DFT results

HSE06 on r2SCAN geometries (VASP) gives O on C's site at the intrinsic stacking fault on (111) in C (Fd-3m) (charge 0) (remark: not checked against measurements) an E_seg at the site nearest the fault plane, negative for binding of -1.142 eV.